Calculated properties

V$_{2}$W$_{3}$N$_{5}$ (space group P$\bar{6}$m2)
functional: PET-MAD-S 1.6 (machine-learned potential)
G$_{VRH}$: 173.1 GPa
Hill-averaged Young's modulus: 441.8 GPa
C11: 572.4 GPa
C12: 199.9 GPa
C13: 180.1 GPa
C33: 700.9 GPa